Simulation summary

- aluminum tantalate (#14), at 600 K: r²SCAN phonon thermal conductivity in the a direction inside one 100 nm grain 3.4 W m-1 K-1, κ$_{L}$ along b in a single 100 nm grain 3.5 W m-1 K-1, intragranular κ$_{lat}$ along the c axis (grain size 100 nm) 4.7 W m-1 K-1
- Ca2Sn (Pnma), at 300 K: r²SCAN phonon thermal conductivity in the a direction inside one 100 nm grain 1.1 W m-1 K-1, κ$_{L}$ along b in a single 100 nm grain 1.3 W m-1 K-1, intragranular κ$_{lat}$ along the c axis (grain size 100 nm) 1.1 W m-1 K-1
- AgCu2PSe4 (I-42m), at 300 K: r²SCAN phonon thermal conductivity in the a direction inside one 100 nm grain 0.66 W m-1 K-1, κ$_{L}$ along b in a single 100 nm grain 0.66 W m-1 K-1, intragranular κ$_{lat}$ along the c axis (grain size 100 nm) 0.46 W m-1 K-1
- Ca$_{4}$NF$_{5}$ (#71), at 300 K: r²SCAN phonon thermal conductivity in the a direction inside one 100 nm grain 5.6 W m-1 K-1, κ$_{L}$ along b in a single 100 nm grain 3.3 W m-1 K-1, intragranular κ$_{lat}$ along the c axis (grain size 100 nm) 2.4 W m-1 K-1
- strontium arsenide (#62), at 300 K: r2SCAN+rVV10 phonon thermal conductivity in the a direction inside one 100 nm grain 1.2 W m-1 K-1, κ$_{L}$ along b in a single 100 nm grain 1.6 W m-1 K-1, intragranular κ$_{lat}$ along the c axis (grain size 100 nm) 0.91 W m-1 K-1
- YWN$_{3}$ (#15), at 600 K: r²SCAN phonon thermal conductivity in the a direction inside one 100 nm grain 2.5 W m-1 K-1, κ$_{L}$ along b in a single 100 nm grain 2.1 W m-1 K-1, intragranular κ$_{lat}$ along the c axis (grain size 100 nm) 4.1 W m-1 K-1
- BaNbO$_{2}$N (#99), at 600 K: r²SCAN phonon thermal conductivity in the a direction inside one 100 nm grain 4.5 W m-1 K-1, κ$_{L}$ along b in a single 100 nm grain 4.5 W m-1 K-1, intragranular κ$_{lat}$ along the c axis (grain size 100 nm) 3.0 W m-1 K-1
- AgInSnSe$_{4}$ (#74), at 300 K: r2SCAN+rVV10 phonon thermal conductivity in the a direction inside one 100 nm grain 1.0 W m-1 K-1, κ$_{L}$ along b in a single 100 nm grain 1.2 W m-1 K-1, intragranular κ$_{lat}$ along the c axis (grain size 100 nm) 1.1 W m-1 K-1
- tetragonal triiron boride (#82), at 600 K: r²SCAN (remark: metallic, and in good metals electrons carry most of the heat; the lattice part leaves out scattering by electrons, so may be too high) phonon thermal conductivity in the a direction inside one 100 nm grain 3.6 W m-1 K-1, κ$_{L}$ along b in a single 100 nm grain 3.6 W m-1 K-1, intragranular κ$_{lat}$ along the c axis (grain size 100 nm) 4.4 W m-1 K-1
- RbAuBr$_{2}$Cl$_{2}$ (#15), at 300 K: r2SCAN+rVV10 phonon thermal conductivity in the a direction inside one 100 nm grain 0.43 W m-1 K-1, κ$_{L}$ along b in a single 100 nm grain 0.39 W m-1 K-1, intragranular κ$_{lat}$ along the c axis (grain size 100 nm) 0.33 W m-1 K-1
- BiMnSbO6 (P-31c), at 600 K: r2SCAN+U phonon thermal conductivity in the a direction inside one 100 nm grain 2.8 W m-1 K-1, κ$_{L}$ along b in a single 100 nm grain 2.8 W m-1 K-1, intragranular κ$_{lat}$ along the c axis (grain size 100 nm) 2.2 W m-1 K-1
- RaAc$_{2}$PtO$_{5}$ (#127), at 300 K: r²SCAN phonon thermal conductivity in the a direction inside one 100 nm grain 2.2 W m-1 K-1, κ$_{L}$ along b in a single 100 nm grain 2.2 W m-1 K-1, intragranular κ$_{lat}$ along the c axis (grain size 100 nm) 2.1 W m-1 K-1
- lithium triniobate (#8), at 300 K: r²SCAN phonon thermal conductivity in the a direction inside one 100 nm grain 1.9 W m-1 K-1, κ$_{L}$ along b in a single 100 nm grain 4.4 W m-1 K-1, intragranular κ$_{lat}$ along the c axis (grain size 100 nm) 2.0 W m-1 K-1
- Mg2Al2Se3S2 (P-3m1), at 300 K: r2SCAN+rVV10 phonon thermal conductivity in the a direction inside one 100 nm grain 7.7 W m-1 K-1, κ$_{L}$ along b in a single 100 nm grain 7.7 W m-1 K-1, intragranular κ$_{lat}$ along the c axis (grain size 100 nm) 0.62 W m-1 K-1
- Cu$_{2}$CdGeTe$_{3}$Se (#8), at 300 K: r2SCAN+rVV10 phonon thermal conductivity in the a direction inside one 100 nm grain 2.4 W m-1 K-1, κ$_{L}$ along b in a single 100 nm grain 2.3 W m-1 K-1, intragranular κ$_{lat}$ along the c axis (grain size 100 nm) 1.9 W m-1 K-1
- SrCa2O3 (P-3m1), at 600 K: r²SCAN phonon thermal conductivity in the a direction inside one 100 nm grain 3.7 W m-1 K-1, κ$_{L}$ along b in a single 100 nm grain 3.7 W m-1 K-1, intragranular κ$_{lat}$ along the c axis (grain size 100 nm) 2.7 W m-1 K-1